Calculated properties

HSE06 hybrid DFT gives an O vacancy near the interface of SiO2 on the polar faces of 4H-SiC (5.2 Å into the amorphous SiO2 from interface 1, the Si face, (0001), of 4H-SiC against SiO2, total charge 0, reaction: Si-Si + a free H atom → Si• + H-Si, or a bridge of H) (remark: one path at one site in one model; more than one step, with one saddle converged; not checked against measurements) a reverse barrier of 1.98 eV. RPBE ΔSCF on r²SCAN+rVV10 geometries predicts that a C atom (bonded to 3 H and C; one of 4 alike) of intact adsorbed Si(OEt)4 on clean (110) surface of tungsten (surface coverage 0.88 nm⁻²) (remark: its lab check passed, but had no case like this; partly dissociated, with a bond stretched by over 18%; at best metastable, as a reacted form is lower) has an EB(C 1s) (EF = 0, calibrated to one experimental line) of 285.13 eV. HSE06 ΔSCF on r²SCAN geometries gives a Zn atom (neighbours O at 1.85, 1.87 and 2.02 Å; nearest metal Zn at 2.75 Å; 2.18 Å from the defect) at an O vacancy (charge +2; the missing O was bonded to 3 Zn; nearest metals Zn at 2.1 Å, Zn at 2.2 Å, Zn at 2.8 Å, Zn at 2.8 Å and Zn at 3.2 Å) in amorphous In-Zn oxide (In:Zn = 1:2) (remark: not checked against measurements; a learned potential made the glass; without the cell's charged background, about 0.2 eV higher per unit of positive charge) an EB(Zn 2p) − ⟨EB(Zn 2p, defect-free film)⟩ of 1.41 eV. HISS gives N on O's site with added H near the interface of amorphous Al2O3 on β-Ga2O3(-201) (β-Ga2O3, d = 1.1 Å from interface 1) (remark: one site in one model; the passivant doesn't stay bonded at the defect; includes a wider rearrangement of the stack; not checked against measurements) a binding energy (positive if bound) relative to a free H atom (Fermi level at the VBM of β-Ga2O3) of 6.69 eV. PBEsol on r²SCAN+rVV10 geometries gives perovskite BaTiO3 with 2 Bi for Ba and 2 Sc for Ti in 8 formula units (one quasi-random cell, stress-free, space group Cm, pseudocubic axes a ≤ b ≤ c) (remark: not checked against measurements) an average BEC of Ti along a of 5.91 e, a ⟨Z*bb⟩ of Ti of 5.91 e, a mean cc component of the Born effective charge tensor of Ti of 5.03 e, an average BEC of Sc along a of 4.63 e, a ⟨Z*bb⟩ of Sc of 4.63 e and a mean cc component of the Born effective charge tensor of Sc of 4.60 e. HSE06 hybrid DFT gives the S_N-Si_Al associate in 2H-aluminum nitride (charge +1, spin 1/2, about Cs symmetry, nucleus: Al with 4 N at 1.89 to 1.93 Å, 3.28 Å from the atom with the most spin) (remark: the isotropic part lacks core polarization) a ²⁷Al isotropic hyperfine coupling constant of 54.4 MHz and a ²⁷Al dipolar hyperfine coupling b (A∥ = a_iso + 2b) of 2.60 MHz. r²SCAN ΔSCF on r²SCAN+rVV10 geometries predicts that a Si atom (in C3H9Si; bonded to 3 C, and to O of the surface) of reacted SiHMe3 (split into C3H9Si (on O) and H (on La)) on unfunctionalized (0001) face of hexagonal La2O3 (surface coverage 0.83 nm⁻²) (remark: not checked against measurements; other products may be lower) has an initial-state part of the Si 2p3/2 shift (relative to Si bonded to H and 3 C in gaseous SiHMe3) of 0.58 eV. RPBE-D3(0) on r²SCAN+rVV10 geometries predicts that an isolated CO molecule on free-standing 1L h-BN with an 16-atom pyrene-type pore whose 10 rim atoms are each bonded to one H (relaxed defect asymmetric between its two sides, one designated the upper) (remark: r2SCAN+rVV10 missed its lab check on the few such cases measured; partly strain, at r2SCAN+rVV10's lattice constant; only a gas that has settled in a well meets a barrier) has an energy at the top of the permeation barrier, measured from the gas-phase level of -0.225 eV. HSE06 hybrid DFT predicts that the C_O-Ga_Al associate in alpha-alumina (R-3c, rhombohedral) (charge +1, spin 1/2, about C1 symmetry, nucleus: Al with 5 O at 1.87 to 2.01 Å and 1 C at 1.94 Å, 1.94 Å from the atom with the most spin) (remark: this charge is never the stable one) has a ²⁷Al quadrupolar coupling constant of -12.5 MHz, an asymmetry parameter of the electric-field-gradient (EFG) tensor of 0.31, a spin density integrated over the atom's Voronoi cell of 0.000 electrons, an atomic s spin population ρs (PAW sphere) of -0.004 electrons, a p-orbital spin population in the atom's PAW sphere of -0.004 electrons and an integrated d spin density inside the atomic PAW sphere of 0.002 electrons. r2SCAN meta-GGA gives a Ga atom (neighbours O at 1.87, 1.90, 1.96 and 1.98 Å; H at 1.61 Å; nearest metal Ga at 2.75 Å; 1.61 Å from the defect) at an O vacancy with two H 3.9 and 4.1 Å away (charge 0; as two H on metals; the missing O was bonded to 3 Ga; the metals nearest to the vacant site are Ga at 2.1 Å, Ga at 2.1 Å, Ga at 2.8 Å, Ga at 2.9 Å and Ga at 2.9 Å) in amorphous indium-gallium oxide (1:5 In:Ga) (remark: not checked against measurements; a learned potential made the glass; includes a lasting rearrangement of the glass; with the core hole its sign may differ) an initial-state Ga 1s core-level binding energy shift relative to the Ga average in the defect-free film of -0.58 eV and a Ga 1s BE shift (initial state only, same atom, defective minus pristine) of -0.68 eV. r2SCAN meta-GGA gives a Zn atom (bonded to 4 O; 3.42 Å from the defect) at interstitial H (charge -1; as a hydroxyl; nearest metals Ga at 2.4 Å, Ga at 2.5 Å, Ga at 2.6 Å, Ga at 2.8 Å and Zn at 3.0 Å) in amorphous gallium-zinc oxide (2:1 Ga:Zn) (remark: not checked against measurements; a learned potential made the glass; metals trap two of the electrons; includes a lasting rearrangement of the glass; without the cell's charged background, about 0.2 eV higher per unit of positive charge; with the core hole its sign may differ) an initial-state Zn 1s core-level binding energy shift relative to the Zn average in the defect-free film of -0.56 eV and a Zn 1s BE shift (initial state only, same atom, defective minus pristine) of 0.02 eV. LAK ΔSCF on r²SCAN geometries predicts that an O atom (of a hydroxyl; neighbours Zn at 2.02 Å (which has 5 O), In at 2.19 Å (6 O), In at 2.56 Å (5 O); H at 0.981 Å; 0.98 Å from the defect) at two interstitial H from a split H2 (charge 0; as one H on metal and a hydroxyl; the metals nearest to either H are In at 1.7 Å, Zn at 2.5 Å, Ga at 2.6 Å, In at 2.6 Å and Ga at 3.0 Å) in amorphous In-Ga-Zn oxide (In:Ga:Zn = 2:1:1) (remark: a learned potential made the glass; the structure isn't a minimum in HSE06) has an EB(O 1s) − ⟨EB(O 1s, defect-free film)⟩ of 1.62 eV.